KLiHfTe$_3$ (Pnma, No. 62) was studied in r2SCAN, of the electrons alone, where its optical index n equals 2.695 and its linear birefringence equals 0.919.

Sr$_5$Ca$_4$C$_9$S$_3$ (P2$_1$, No. 4) was studied in r2SCAN, of the electrons alone, at long wavelengths, where its optical index n equals 2.365 and its linear birefringence equals 0.346.

Y$_2$(SO$_4$)$_3$ (Pbcn, No. 60) was studied in r2SCAN, of the electrons alone, at long wavelengths, where its optical index n equals 1.548 and its linear birefringence equals 0.012.

Within r2SCAN, of the electrons alone, at long wavelengths, gamma-AgI is found to have an optical index n of 2.152 and a linear birefringence of 0.000. Experimentally, AgI (F-43m) has a refractive index of 2.22 (sphalerite, at 589 nm). Experimentally, AgI (iodyrite, P63mc) has a size of the birefringence of 0.01 (single crystal, at 589 nm).

Nb2O5 (P2) was studied in HSE06, of the electrons alone, at long wavelengths, where its optical index n equals 2.221 and its linear birefringence equals 0.115. In the lab, Nb2O5 (B, C2/c) shows a refractive index of 2.64 (at 632.8 nm).

orthorhombic SrZrO$_3$ (Pnma, No. 62) was studied in r2SCAN, of the electrons alone, at long wavelengths, where its optical index n equals 2.061 and its linear birefringence equals 0.009.

RbNa$_5$B$_6$O$_{12}$ (C2, No. 5) was studied in r2SCAN, of the electrons alone, at long wavelengths, where its optical index n equals 1.536 and its linear birefringence equals 0.105.

Within r2SCAN, of the electrons alone, at long wavelengths, CsTl(NO3)2 (Pmm2) is found to have an optical index n of 1.658 and a linear birefringence of 0.194.

Within r2SCAN, of the electrons alone, at long wavelengths, Na2TeO4 (Pbam) is found to have an optical index n of 1.744 and a linear birefringence of 0.259.

LiSrBr$_3$ (P6$_3$/mmc, No. 194) was studied in r2SCAN, of the electrons alone, at long wavelengths, where its optical index n equals 1.684 and its linear birefringence equals 0.004.

Within r2SCAN, of the electrons alone, at long wavelengths, TlAlO2 (R32) is found to have an optical index n of 2.216 and a linear birefringence of 0.068.

Within PBEsol, of the electrons alone, Ba$_2$ZrTiO$_6$ (Fm$\bar{3}$m, No. 225) is found to have an optical index n of 2.382 and a linear birefringence of 0.000.